Task: estimate the HSE06 (relaxed in HSE06) + transition-state theory with r2SCAN prefactors result for molecular H2 at an interstitial site in a-InGaZnO4 with a reduced density of 5.53 g/cm³ (mean over sites beside voids) (remark: a learned potential made the glass; not checked against measurements).
Answer: log10 of the lowest-barrier hop's rate per second (charge 0, H2 moves to another place, at 100 °C) 3.4, log10 of the lowest-barrier hop's rate per second (charge 0, H2 moves to another place, at 250 °C) 5.8 and log10 of the lowest-barrier hop's rate per second (charge 0, H2 moves to another place, at 400 °C) 7.1

Task: estimate the r²SCAN result for an extra F atom in amorphous TaN (in one cell, at the most stable site, with nearby atoms Ta 2.16, Ta 2.25, Ta 2.39, N 2.44, N 2.47 Å away, without zero-point energy) (remark: not checked against measurements; a learned potential made the glass).
Answer: solution energy at the most stable site (per atom, from F2 gas) -3.75 eV

Q: What does ωB97X-D3(BJ) give for the reactant complex of the gas-phase protolysis Al(CH3)2Cl + N2H4 → Al(NH2NH)(CH3)2 + HCl (singlet)?
A: The entropy at 298 K and 1 bar relative to the separated reactants is -162.7 J/(mol K) and the total Hirshfeld charge on the first reactant's atoms is -0.29 e.

Task: estimate the transition-state theory on PBEsol result for a single Ru adatom at an A step (with a square microfacet), with Ti in every third site of its edge, of Ru(0001) (remark: the same calculation in r2SCAN+rVV10 missed its lab check on barriers; the adatom is metastable, as it's lower once it enters or rearranges the surface; the added element's arrangement is assumed).
Answer: rate per path of hopping along the step's foot (25 °C) 1e-09 s⁻¹, rate per path of hopping along the step's foot (100 °C) 2.3e-05 s⁻¹, rate per path of hopping along the step's foot (250 °C) 2.1 s⁻¹ and rate per path of hopping along the step's foot (400 °C) 1200 s⁻¹

Q: What does LAK give for the O_N substitution in the TiN(001)/amorphous Al2O3/TiN(001) sandwich containing 5.2 extra O per nm² (4.3 Å deep in the electrode from interface 1, site with 6 Ti nearest neighbours, areal density 8.6×10¹³ cm⁻²) (remark: one site in one model; only its sign was checked against measurements)?
A: The shift of the electron barrier (positive if the effective work function rises) is -0.05 eV.

Task: estimate the HSE06 on r2SCAN+rVV10 geometries result for Pca2₁ ZrO2 with 6.25% Gd on cation sites, compensated by vacancies on 1.56% of O sites ((001) thin film, in-plane biaxial strain -2%, one Zr30Gd2O63 quasirandom supercell, homogeneous ferroelectric switching along the polar/spacer layer-exchange path) (remark: 4f levels left out).
Answer: calculated band gap (at the transition state) 5.4 eV

Q: What does r2SCAN+rVV10 give for Si(nPr)Cl3 adsorbed on bare Mo(110) (coverage 0.89 per nm², reacted: split into SiC3H7 (on Mo) and 3 × Cl (on Mo), 3 Si-Cl bonds opened) (remark: this method missed its lab check; other products may be lower)?
A: The reactive adsorption energy from the gas (negative if exothermic) is -5.90 eV.

Task: estimate the r2SCAN on HSE06 geometries result for a monovacancy in diamond-cubic Ge (#227) (at the measured lattice, charge -3, spin 1/2, about C1 symmetry, nucleus: Ge with 3 Ge at 2.49 to 2.53 Å, with the most spin) (remark: probably depends on the cell's size; sensitive to the k-mesh).
Answer: net spin on the atom (in its Voronoi cell) 0.161 electrons